DFT results

Compound  Space group  Theory  Shear modulus of elasticity [GPa]  Elastic modulus (E) [GPa]
In7Ga5O18  P-62m  r²SCAN  77  205
Na7AgTe4  P42/nmc  r2SCAN+rVV10  12  32